Within HSE, Ho2OSeF2 in P63/m (remark: 4f levels left out) is found to have a theoretical band gap of 3.88 eV.